DFT results

Calculations on orthorhombic Ir2PtAl3 (Cmmm, #65) with r²SCAN+rVV10 yield a volume of 13.7 Å³/atom.
With rev-vdW-DF2, we obtain for trigonal Pb2CdI6 (P-31m, #162) a theoretical smallest direct gap of 2.490 eV.
Calculations on trigonal MgAl2TiO6 (P-3m1, #164) with rigid-ion Morse (force field) yield a C44 of 72.32 GPa and a Poisson's ratio (Hill) of 0.270.
Calculations on rhombohedral Pt3Cu4 (R3m, #160) (-1.5% isotropic strain within the (10-10) plane) with PET-OMAD-S (machine-learned potential) yield an E_strained − E_unstrained of 6.408 meV atom⁻¹ and a mean in-plane stress (negative in compression) of -5.307 GPa.
Calculations on orthorhombic InGa4AlP6 (Pmm2, #25) (uniaxial strain ε = +1% along [001]) with DFT-r2SCAN (remark: doubtful) yield an average electron effective mass of 0.43 m₀.
With DFT-PBEsol, we obtain for rhombohedral Nb2V3Mo (R-3m, #166) a minimum optical phonon frequency ω_min at the Γ point (imaginary modes negative) of 174.1 1/cm.
Calculations on cubic TiFeCoSi (F-43m, #216) with DFT-PBEsol yield a volume of 11.3 Å³/atom.
With DFT-PBEsol, we obtain for hexagonal ordered SrZnGe0.5Sn0.5 (P-6m2, #187) an electronic density of states near the Fermi level (within about 0.2 eV) of 0.289 states/eV per atom, a G_Hill of 33.12 GPa, a Hill-averaged Young's modulus of 80.14 GPa, a C11 of 114.5 GPa, a C12 of 28.28 GPa and a C13 of 26.50 GPa.